Relaxed structures from a DFT study of Zn on Al's site near the interface of amorphous Al2O3 on amorphous In3GaZn2O8

They can include metastable forms and reference structures, such as a clean host or a free molecule. Learned potentials proposed many of the starting structures, and made any amorphous part.

A periodic cell (Al51Ga10In30O158Zn21, charge -1), relaxed in HSE06:
270
Lattice="11 0 0 0 11 0 0 0 26.1985" pbc="T T T"
In 8.289 3.51 0.322
O 7.512 9.491 0.274
O 5.6 7.109 0.443
In 2.544 3.863 0.611
O 10.956 10.467 0.726
Zn 3.462 0.423 0.76
Zn 6.806 0.184 0.86
O 9.231 5.168 1.041
Ga 5.781 5.279 1.011
O 6.057 3.232 1.107
In 3.556 7.456 1.129
In 9.344 9.172 1.173
O 1.432 7.673 1.253
O 3.923 5.222 1.425
In 0.051 6.131 1.457
O 9.183 2.304 1.73
Zn 0.03 2.676 1.7
O 3.247 9.726 1.722
O 3.294 2.13 1.893
Zn 1.29 9.561 1.853
O 1.065 4.203 2.286
O 5.776 0.168 2.486
O 9.441 7.52 2.477
O 0.854 1.087 2.628
O 6.524 5.714 2.737
Zn 8.459 5.741 2.74
O 8.762 10.551 2.699
In 5.355 2.194 2.756
O 4.001 7.315 3.175
Ga 10.354 0.216 3.354
Zn 4.147 5.214 3.429
Ga 2.364 1.671 3.502
Zn 8.857 2.748 3.571
O 0.237 9.549 3.627
In 4.26 9.566 3.554
O 0.566 6.619 3.72
O 7.132 2.016 3.954
O 9.447 4.536 4.047
O 4.718 3.536 4.176
Ga 10.18 7.83 4.175
O 6.111 9 4.218
In 7.259 10.752 4.226
O 3.485 0.434 4.314
In 0.663 4.555 4.348
Zn 2.352 7.187 4.279
O 9.982 1.477 4.623
In 6.409 6.973 4.579
O 1.773 2.702 4.924
O 2.705 5.359 4.866
O 8.517 7.194 5.057
O 2.948 8.786 5.225
Zn 1.178 9.588 5.358
In 6.294 2.927 5.63
O 6.835 5.042 5.679
O 8.713 10.196 5.744
O 10.814 8.216 5.949
O 6.302 0.567 6.015
Zn 4.293 0.572 6.066
In 8.943 5.036 6.07
In 3.1 3.966 6.263
O 0.102 4.924 6.323
O 5.195 7.019 6.307
In 9.163 1.081 6.503
Zn 1.161 1.657 6.527
O 4.494 2.462 6.626
O 8.109 2.992 6.759
In 8.843 8.44 6.901
O 1.188 10.718 6.886
Zn 0.362 6.655 7.059
In 3.885 8.319 7.125
Zn 5.86 5.524 7.323
O 10.601 2.065 7.518
O 4.312 10.343 7.626
O 9.332 6.459 7.669
O 2.117 2.876 7.779
O 1.791 7.812 7.871
In 6.44 10.797 8.007
O 4.167 4.766 8.095
O 7.166 8.792 8.08
Ga 0.929 9.512 8.219
O 8.357 0.604 8.423
In 4 2.563 8.713
O 10.186 9.191 8.833
O 5.954 1.744 8.929
In 7.784 2.797 8.86
O 6.822 4.837 8.921
In 0.367 3.037 9.13
O 4.359 8.082 9.25
Zn 8.624 5.618 9.268
O 9.434 3.864 9.727
Zn 2.282 7.537 9.82
O 1.814 9.685 9.844
In 3.945 10.134 9.871
O 3.264 1.095 9.999
In 6.547 8.208 9.972
In 4.822 5.215 10.055
In 9.278 0.089 10.187
O 6.047 10.246 10.242
O 10.862 1.346 10.376
O 1.811 3.774 10.411
O 8.506 7.219 10.436
Ga 10.157 8.076 10.364
O 0.533 6.934 10.643
Zn 1.512 0.464 10.688
O 4.613 3.271 10.719
Zn 5.967 1.633 10.93
O 7.977 1.677 10.907
O 3.204 6.322 11.049
O 6.008 6.504 11.146
O 9.846 9.531 11.548
Ga 2.983 2.803 11.577
In 9.25 2.945 11.886
In 1.422 5.334 11.861
O 3.718 9.518 12.024
Zn 7.879 6.382 12.158
O 2.107 1.343 12.33
In 4.48 7.47 12.293
O 10.87 3.975 12.444
O 7.97 4.523 12.62
O 5.335 1.226 12.697
O 6.239 8.549 12.676
Zn 5.524 10.337 12.762
O 2.915 4.129 12.856
Ga 9.93 8.962 13.322
O 10.059 1.413 13.354
O 8.695 7.578 13.509
Ga 0.88 1.434 13.654
In 2.474 9.412 13.671
O 0.629 8.363 13.752
O 0.885 5.664 13.998
O 3.427 7.481 14.012
Ga 5.906 2.023 14.221
Al 10.99 4.191 14.171
O 5.692 3.865 14.257
Al 7.537 4.178 14.293
Zn 3.858 4.455 14.4
O 7.716 2.382 14.47
In 7.121 8.494 14.58
O 1.378 10.925 14.581
O 6.363 10.438 14.654
O 0.984 2.878 14.785
O 9.444 9.921 14.843
O 9.472 4.454 15.04
Al 0.76 7.065 14.961
In 9.165 1.07 15.241
O 7.298 5.646 15.37
O 3.092 9.335 15.717
O 5.259 1.541 15.942
O 4.069 5.731 15.936
O 10.215 7.216 15.863
Al 3.658 7.589 15.865
O 5.645 7.627 15.932
Al 8.987 5.926 15.954
O 1.943 6.844 16.212
Al 6.163 0.03 16.276
O 3.034 3.505 16.343
Al 9.783 8.925 16.308
Al 1.857 10.48 16.285
Al 5.789 5.802 16.408
Al 1.269 2.624 16.563
O 8.09 8.433 16.599
O 10.425 2.04 16.712
Al 2.402 5.18 16.749
O 7.835 0.367 16.784
O 2.09 1.102 16.879
O 0.321 9.652 16.928
Al 4.548 2.813 17.003
O 0.675 4.314 17.068
O 5.747 4.13 17.252
Al 9.801 3.558 17.4
O 5.525 9.804 17.352
O 8.904 5.125 17.526
Al 6.55 8.242 17.471
O 8.063 2.835 17.791
O 3.904 7.716 17.882
O 6.645 6.361 17.966
Al 7.298 4.4 18.107
O 2.606 10.195 18.179
Al 7.899 1.19 18.345
Al 4.128 9.387 18.337
O 4.197 1.955 18.487
O 2.58 5.3 18.503
Al 2.525 1.069 18.727
Al 0.882 9.543 18.667
O 1.436 2.558 18.752
Al 2.826 6.944 19.049
Al 1.13 4.346 19.095
O 6.466 0.581 19.189
O 10.185 3.455 19.194
O 1.375 7.918 19.165
O 6.861 8.524 19.214
O 9.332 0.825 19.316
O 10.187 9.034 19.25
O 0.813 0.198 19.456
Al 10.876 1.815 19.469
O 0.034 5.688 19.476
Al 7.229 6.818 19.662
O 7.548 4.614 19.863
Al 10.684 7.381 19.888
Al 5.034 1.44 20.001
Al 9.434 4.989 19.998
O 8.927 6.76 20.019
O 4.564 9.476 20.056
Al 9.461 10.298 20.219
Al 6.343 9.926 20.3
O 3.299 0.83 20.457
O 3.553 6.722 20.653
O 6.028 6.28 20.85
O 1.844 4.253 20.904
O 5.903 2.77 20.961
O 7.959 10.201 21.048
O 0.418 1.889 21.188
Al 0.976 0.155 21.341
Al 6.2 4.543 21.26
O 5.56 0.315 21.449
O 2.018 9.704 21.355
Al 3.741 10.309 21.495
O 0.157 7.358 21.587
O 9.782 4.648 21.721
Al 2.953 5.411 21.656
Al 4.989 7.456 21.704
O 10.408 10.379 21.655
O 6.243 8.723 21.93
Al 1.333 3.034 22.089
O 4.36 4.486 22.245
Al 6.471 1.635 22.273
Al 1.688 8.142 22.311
Al 0.15 5.76 22.543
O 3.652 8.441 22.552
Al 7.617 9.527 22.634
O 8.154 2.145 22.722
O 7.195 4.734 22.789
O 1.95 6.316 22.776
Al 8.758 3.864 22.924
O 2.693 2.356 23.047
O 1.016 0.343 23.167
O 0.663 4.056 23.314
O 3.893 10.902 23.344
Al 10.611 10.073 23.386
Al 4.102 3.28 23.505
O 5.21 6.678 23.474
O 9.055 8.968 23.488
O 7.053 0.002 23.617
O 5.552 2.261 23.69
O 0.794 8.788 23.759
Al 2.489 0.781 23.886
O 10.152 6.044 23.961
Al 6.584 5.777 24.102
Al 8.382 1.202 24.249
Al 4.207 7.968 24.154
Al 5.354 10.852 24.339
Al 9.326 7.469 24.466
O 9.903 0.363 24.578
O 9.3 3.556 24.594
O 7.579 7.13 24.728
O 5.408 9.133 24.794
Al -0.001 4.102 24.932
O 3.988 3.377 25.284
O 3.044 7.661 25.342
Zn 1.107 7.828 25.413
O 6.483 4.643 25.462
O 2.091 0.555 25.561
O 7.436 1.757 25.638
Al 5.667 2.594 25.585
Al 0.304 0.742 25.747
Al 6.592 8.219 25.76
O 5.112 0.773 25.854
O 0.391 2.535 25.919
O 1.036 5.116 25.959
O 10.135 7.838 25.961

A periodic cell (Al51Ga10In30O158Zn21, charge -1), relaxed in HSE06:
270
Lattice="11 0 0 0 11 0 0 0 26.1985" pbc="T T T"
O 7.507 9.493 0.276
In 8.236 3.505 0.387
O 5.516 7.119 0.445
O 0.108 10.23 0.39
Zn 3.562 0.313 0.743
In 2.57 3.724 0.726
Zn 6.834 0.231 0.78
O 9.088 5.204 1.04
Ga 5.729 5.289 1.018
O 6.042 3.246 1.129
In 3.472 7.447 1.139
In 9.361 9.211 1.11
In 10.857 6.305 1.206
O 1.354 7.749 1.271
O 3.867 5.203 1.432
Zn 0.07 2.26 1.607
O 9.204 2.265 1.694
O 3.284 9.658 1.736
O 3.382 1.976 1.85
Zn 1.318 9.719 1.934
O 5.86 0.129 2.444
O 9.401 7.536 2.41
O 1.319 3.474 2.504
O 0.897 0.717 2.648
O 6.478 5.716 2.743
O 8.832 10.534 2.676
In 5.357 2.127 2.758
Zn 8.421 5.724 2.787
O 3.965 7.263 3.18
Ga 2.302 1.727 3.431
Zn 4.146 5.18 3.442
Zn 8.888 2.681 3.531
Ga 10.347 0.059 3.563
O 0.53 6.45 3.574
In 4.227 9.527 3.589
O 0.218 9.393 3.669
O 7.157 1.984 3.946
O 9.429 4.475 4.02
Ga 10.196 7.711 4.107
O 4.718 3.493 4.161
Zn 2.288 7.1 4.221
O 6.087 8.978 4.246
In 7.249 10.719 4.173
O 3.514 0.447 4.259
In 0.643 4.424 4.293
O 10.039 1.478 4.644
In 6.37 6.942 4.575
O 2.66 5.285 4.846
O 1.776 2.584 5.004
O 8.506 7.128 4.983
O 2.91 8.699 5.205
Zn 1.154 9.472 5.403
In 6.291 2.898 5.609
O 8.794 10.177 5.642
O 6.828 5.005 5.675
O 10.807 8.073 5.905
O 6.332 0.538 5.999
Zn 4.296 0.559 6.019
In 8.938 4.981 6.048
In 3.061 3.899 6.256
O 0.088 4.85 6.28
O 5.16 6.96 6.291
In 9.141 1.059 6.502
Zn 1.158 1.574 6.571
O 4.502 2.435 6.63
O 8.103 2.961 6.758
In 8.851 8.393 6.823
O 1.153 10.637 6.892
Zn 0.358 6.562 7.061
In 3.86 8.278 7.098
Zn 5.834 5.47 7.312
O 10.59 1.989 7.556
O 9.316 6.412 7.638
O 4.301 10.308 7.579
O 2.105 2.83 7.811
O 1.763 7.759 7.871
O 7.164 8.751 7.978
In 6.421 10.765 7.988
O 4.143 4.732 8.099
Ga 0.912 9.46 8.245
O 8.336 0.562 8.411
In 3.996 2.535 8.715
O 10.164 9.157 8.823
O 5.945 1.715 8.94
In 7.77 2.773 8.856
O 6.804 4.814 8.921
In 0.357 3.004 9.143
Zn 8.614 5.589 9.249
O 4.351 8.038 9.206
O 9.422 3.839 9.725
Zn 2.258 7.509 9.815
In 3.951 10.091 9.847
In 6.536 8.146 9.863
O 1.816 9.643 9.853
O 3.279 1.044 9.981
In 4.793 5.21 10.05
In 9.273 0.081 10.177
O 6.057 10.171 10.182
O 10.874 1.309 10.388
O 1.788 3.777 10.423
O 8.479 7.196 10.41
Ga 10.125 8.058 10.36
O 0.502 6.918 10.64
Zn 1.536 0.445 10.684
O 4.59 3.263 10.725
Zn 5.948 1.64 10.932
O 7.966 1.67 10.899
O 3.185 6.326 11.055
O 5.981 6.516 11.127
O 9.82 9.517 11.538
Ga 2.964 2.833 11.595
In 9.213 2.957 11.892
In 1.393 5.345 11.862
O 3.715 9.527 12.022
Zn 7.84 6.411 12.155
O 2.109 1.357 12.325
In 4.464 7.477 12.297
O 10.836 3.988 12.441
O 7.945 4.547 12.62
O 5.341 1.218 12.696
O 6.212 8.534 12.728
Zn 5.515 10.328 12.786
O 2.899 4.16 12.866
O 10.044 1.421 13.341
Ga 9.915 8.97 13.318
O 8.684 7.586 13.512
Ga 0.864 1.453 13.634
In 2.467 9.441 13.676
O 0.621 8.393 13.751
O 0.853 5.691 13.989
O 3.406 7.512 14.02
Ga 5.902 2.033 14.215
Al 10.962 4.217 14.164
O 5.675 3.876 14.258
Al 7.516 4.204 14.294
Zn 3.839 4.466 14.418
O 7.711 2.407 14.456
In 7.118 8.512 14.599
O 1.372 10.96 14.584
O 6.367 10.466 14.666
O 0.97 2.905 14.757
O 9.43 9.936 14.838
O 9.452 4.481 15.047
Al 0.747 7.092 14.956
In 9.155 1.088 15.229
O 7.28 5.677 15.371
O 3.072 9.368 15.733
O 5.255 1.568 15.939
O 4.053 5.764 15.944
O 10.203 7.249 15.862
Al 3.638 7.618 15.872
O 5.626 7.658 15.947
Al 8.972 5.96 15.952
O 1.922 6.869 16.214
Al 6.162 0.062 16.287
O 3.025 3.538 16.324
Al 9.77 8.955 16.312
Al 1.838 10.522 16.295
Al 5.773 5.838 16.414
Al 1.248 2.657 16.526
O 8.077 8.46 16.613
O 10.411 2.077 16.686
O 7.839 0.399 16.784
Al 2.39 5.21 16.758
O 2.062 1.15 16.89
O 0.297 9.698 16.942
Al 4.545 2.851 16.987
O 0.672 4.332 17.062
O 5.741 4.166 17.244
Al 9.79 3.589 17.389
O 5.506 9.837 17.353
O 8.9 5.164 17.528
Al 6.529 8.273 17.48
O 8.056 2.881 17.785
O 3.871 7.751 17.892
O 6.632 6.391 17.974
Al 7.288 4.447 18.105
O 2.575 10.252 18.185
Al 7.898 1.238 18.337
Al 4.093 9.429 18.321
O 4.189 2.013 18.473
O 2.56 5.337 18.513
Al 2.521 1.13 18.739
Al 0.858 9.601 18.684
O 1.426 2.592 18.809
Al 1.106 4.384 19.101
Al 2.8 6.981 19.069
O 6.454 0.635 19.152
O 10.187 3.494 19.181
O 1.371 7.99 19.211
O 6.824 8.556 19.22
O 9.319 0.877 19.33
O 10.166 9.077 19.26
O 0.02 5.75 19.436
O 0.785 0.229 19.52
Al 10.87 1.857 19.514
Al 7.208 6.855 19.677
O 7.543 4.672 19.861
Al 10.665 7.427 19.9
Al 5.041 1.518 19.985
Al 9.431 5.032 19.97
O 8.911 6.802 20.032
O 4.521 9.54 20.038
Al 9.434 10.341 20.217
Al 6.306 9.981 20.275
O 3.307 0.908 20.44
O 3.511 6.75 20.679
O 1.785 4.314 20.94
O 6.002 6.326 20.869
O 5.887 2.844 20.958
O 7.927 10.21 21.025
O 0.387 1.919 21.258
Al 6.231 4.593 21.267
Al 0.909 0.207 21.427
O 5.57 0.393 21.403
O 2.002 9.826 21.475
Al 3.74 10.413 21.457
O 0.132 7.405 21.602
O 9.852 4.631 21.653
Al 2.905 5.458 21.702
Al 4.935 7.484 21.736
O 10.354 10.431 21.683
O 6.146 8.796 21.933
Al 1.292 3.096 22.121
Al 6.487 1.705 22.279
O 4.302 4.535 22.292
Al 1.657 8.181 22.362
Al 0.094 5.786 22.547
O 3.565 8.428 22.584
Al 7.524 9.601 22.624
O 8.139 2.315 22.701
O 7.196 4.837 22.803
O 1.868 6.332 22.825
O 2.661 2.367 23.035
Al 8.831 4.104 23.007
O 3.934 10.93 23.276
O 0.926 0.403 23.381
O 0.627 4.072 23.398
Al 10.414 10.024 23.378
Al 4.061 3.31 23.519
O 5.142 6.724 23.501
O 8.928 8.925 23.453
O 7.036 0.114 23.556
O 5.522 2.317 23.682
O 9.783 5.928 23.765
O 0.662 8.82 23.751
Al 2.549 0.785 23.862
Al 6.497 5.802 24.122
Al 8.447 1.441 24.233
Al 4.159 8.031 24.186
Al 5.379 10.9 24.304
Al 9.195 7.417 24.414
O 9.77 0.317 24.532
O 9.323 3.388 24.635
O 7.484 7.128 24.786
O 5.404 9.181 24.786
Al 0.054 3.799 25.022
O 3.93 3.359 25.301
Al 0.43 0.548 25.392
O 6.389 4.633 25.448
O 2.966 7.835 25.371
O 2.252 0.427 25.522
O 7.41 1.81 25.631
Al 5.646 2.639 25.576
Zn 1.08 8.396 25.57
O 5.147 0.792 25.826
O 0.463 2.271 25.847
Al 6.533 8.243 25.797
O 10.07 7.75 25.889
O 0.88 4.853 26.181

A periodic cell (Al51Ga10In30O158Zn21, charge +1), relaxed in HSE06:
270
Lattice="11 0 0 0 11 0 0 0 26.1985" pbc="T T T"
In 8.3 3.49 0.332
O 7.495 9.487 0.292
O 5.602 7.098 0.47
In 2.557 3.874 0.62
Zn 3.453 0.422 0.748
Zn 6.77 0.18 0.845
O 10.939 10.462 0.753
Ga 5.787 5.27 1.015
O 6.061 3.232 1.126
O 9.206 5.156 1.075
In 3.552 7.446 1.129
O 1.429 7.655 1.25
In 9.328 9.163 1.176
In 0.026 6.13 1.431
O 3.933 5.217 1.451
Zn 0.043 2.671 1.691
O 3.244 9.724 1.714
O 9.199 2.287 1.753
Zn 1.288 9.537 1.842
O 3.314 2.127 1.907
O 1.068 4.2 2.283
O 5.783 0.166 2.51
O 9.418 7.514 2.49
O 0.861 1.089 2.631
O 8.769 10.53 2.727
In 5.362 2.201 2.773
O 6.503 5.7 2.783
Zn 8.449 5.725 2.767
O 4.007 7.338 3.18
Ga 10.37 0.202 3.334
Zn 4.187 5.224 3.435
Ga 2.376 1.651 3.491
In 4.258 9.565 3.541
Zn 8.889 2.726 3.591
O 0.247 9.539 3.631
O 0.564 6.627 3.72
O 7.149 2.017 3.963
O 9.455 4.517 4.068
O 4.729 3.531 4.239
Ga 10.179 7.832 4.169
In 7.258 10.748 4.211
O 3.489 0.424 4.326
In 0.678 4.573 4.33
Zn 2.35 7.197 4.262
O 6.086 9.014 4.293
In 6.412 6.979 4.577
O 10.02 1.436 4.654
O 2.719 5.362 4.838
O 1.799 2.696 4.917
O 8.506 7.17 5.073
O 2.93 8.791 5.242
Zn 1.166 9.591 5.371
In 6.335 2.888 5.661
O 6.858 4.993 5.741
O 8.675 10.174 5.776
O 6.338 0.587 6.034
O 10.793 8.219 5.95
Zn 4.317 0.53 6.06
In 8.977 5.029 6.082
In 3.171 3.931 6.173
O 0.135 4.942 6.311
O 5.168 6.947 6.289
In 9.217 1.021 6.525
Zn 1.157 1.686 6.485
O 4.502 2.411 6.649
O 8.187 2.962 6.782
In 8.842 8.404 6.925
O 1.018 10.769 6.88
Zn 0.388 6.665 7.054
In 3.889 8.297 7.111
Zn 5.86 5.505 7.34
O 10.607 2.271 7.422
O 4.336 10.314 7.602
O 9.35 6.434 7.683
O 2.094 2.879 7.754
O 1.787 7.838 7.857
In 6.471 10.779 8.017
O 4.163 4.721 8.083
O 7.156 8.764 8.077
Ga 0.903 9.524 8.223
O 8.407 0.611 8.429
In 4.013 2.543 8.713
O 10.17 9.17 8.828
O 5.978 1.736 8.93
In 7.798 2.787 8.887
O 6.81 4.821 8.915
In 0.358 3.084 9.187
O 4.366 8.054 9.225
Zn 8.62 5.614 9.281
O 9.427 3.864 9.744
Zn 2.27 7.546 9.813
O 1.823 9.674 9.827
O 3.291 1.054 9.939
In 3.963 10.096 9.855
In 6.557 8.202 9.991
In 4.791 5.215 10.071
In 9.284 0.088 10.232
O 10.926 1.279 10.203
O 6.067 10.249 10.206
O 1.832 3.811 10.403
O 8.501 7.213 10.438
Ga 10.15 8.071 10.367
O 0.528 6.93 10.628
Zn 1.56 0.459 10.666
O 4.601 3.259 10.706
Zn 5.967 1.577 10.925
O 7.992 1.675 10.913
O 3.195 6.337 11.04
O 6 6.494 11.138
O 9.85 9.53 11.548
Ga 2.988 2.854 11.604
In 1.405 5.368 11.876
In 9.178 2.96 11.984
O 3.724 9.518 12.009
Zn 7.872 6.41 12.176
O 2.098 1.384 12.287
In 4.486 7.463 12.303
O 10.86 3.964 12.43
O 7.936 4.553 12.627
O 5.325 1.225 12.688
O 6.249 8.551 12.655
Zn 5.501 10.331 12.801
O 2.925 4.182 12.86
O 10.062 1.396 13.317
Ga 9.933 8.976 13.332
O 8.697 7.595 13.512
Ga 0.883 1.444 13.636
O 0.63 8.369 13.742
In 2.475 9.406 13.663
O 0.861 5.683 13.981
O 3.427 7.481 14.009
Ga 5.909 2.03 14.207
Al 10.982 4.203 14.163
O 5.686 3.868 14.262
Al 7.518 4.2 14.305
O 7.733 2.393 14.403
Zn 3.853 4.46 14.431
In 7.12 8.497 14.584
O 6.355 10.439 14.648
O 1.395 10.941 14.551
O 0.983 2.89 14.763
O 9.447 9.94 14.843
O 9.46 4.467 15.026
Al 0.753 7.078 14.961
In 9.166 1.079 15.231
O 7.294 5.667 15.373
O 3.095 9.346 15.703
O 5.268 1.555 15.926
O 4.069 5.75 15.948
O 10.212 7.232 15.862
Al 3.659 7.602 15.869
O 5.645 7.644 15.933
Al 8.987 5.941 15.952
O 1.94 6.853 16.205
Al 6.16 0.041 16.271
O 3.037 3.523 16.323
Al 9.782 8.942 16.312
Al 1.865 10.496 16.268
Al 5.788 5.823 16.42
Al 1.268 2.636 16.547
O 8.09 8.453 16.597
O 10.424 2.057 16.688
O 7.831 0.39 16.768
Al 2.402 5.194 16.752
O 2.095 1.118 16.858
O 0.328 9.669 16.91
Al 4.556 2.829 16.987
O 0.675 4.325 17.062
O 5.754 4.146 17.246
Al 9.801 3.568 17.395
O 5.528 9.818 17.352
O 8.914 5.14 17.524
Al 6.554 8.261 17.475
O 8.07 2.852 17.784
O 3.898 7.733 17.878
O 6.651 6.376 17.97
Al 7.303 4.417 18.104
O 2.608 10.213 18.165
Al 7.9 1.205 18.335
Al 4.128 9.405 18.334
O 4.204 1.971 18.467
O 2.574 5.312 18.505
Al 0.884 9.561 18.647
Al 2.534 1.084 18.709
O 1.433 2.559 18.738
Al 2.825 6.958 19.044
Al 1.135 4.34 19.091
O 6.471 0.598 19.185
O 10.196 3.469 19.19
O 1.369 7.932 19.16
O 6.866 8.539 19.218
O 10.178 9.045 19.22
O 9.332 0.834 19.307
O 0.813 0.201 19.451
Al 10.878 1.818 19.466
O 0.048 5.694 19.512
Al 7.229 6.833 19.665
O 7.556 4.629 19.863
Al 10.677 7.401 19.856
Al 5.042 1.468 19.983
Al 9.429 4.988 20.007
O 8.937 6.769 20.019
O 4.564 9.501 20.051
Al 9.452 10.303 20.205
Al 6.342 9.944 20.294
O 3.306 0.866 20.44
O 3.552 6.727 20.647
O 1.843 4.236 20.893
O 6.034 6.29 20.858
O 5.907 2.789 20.957
O 7.956 10.209 21.051
O 0.41 1.884 21.188
Al 0.97 0.151 21.333
Al 6.212 4.554 21.26
O 5.556 0.337 21.444
O 2.046 9.726 21.357
Al 3.758 10.369 21.47
Al 2.955 5.397 21.624
O 0.175 7.367 21.569
O 10.415 10.348 21.636
O 9.778 4.641 21.726
Al 4.984 7.456 21.717
O 6.22 8.739 21.938
Al 1.334 3.022 22.086
Al 6.46 1.657 22.273
O 4.346 4.488 22.25
Al 1.728 8.166 22.308
Al 0.131 5.738 22.543
O 3.628 8.399 22.58
Al 7.606 9.527 22.631
O 8.148 2.135 22.742
O 1.917 6.306 22.728
O 7.199 4.73 22.794
Al 8.756 3.854 22.937
O 2.685 2.347 23.058
O 0.999 0.335 23.165
O 0.662 4.049 23.312
O 3.89 10.896 23.334
Al 10.599 10.067 23.372
Al 4.09 3.283 23.512
O 5.222 6.67 23.485
O 9.046 8.968 23.484
O 7.038 10.984 23.634
O 5.548 2.274 23.696
O 0.791 8.779 23.744
Al 2.48 0.764 23.882
O 10.139 6.079 23.933
Al 6.592 5.767 24.11
Al 4.203 7.938 24.17
Al 8.362 1.168 24.255
Al 5.34 10.834 24.342
Al 9.309 7.478 24.469
O 9.891 0.341 24.583
O 9.308 3.573 24.609
O 7.571 7.127 24.748
O 5.376 9.121 24.825
Al 0.021 4.039 24.937
O 3.983 3.38 25.296
O 3.029 7.591 25.34
Zn 1.098 7.8 25.396
O 6.481 4.628 25.47
O 2.08 0.517 25.557
O 7.434 1.752 25.649
Al 5.67 2.605 25.584
Al 0.294 0.71 25.745
Al 6.58 8.213 25.773
O 5.107 0.773 25.855
O 0.388 2.498 25.92
O 1.022 5.089 25.957
O 10.133 7.825 25.968
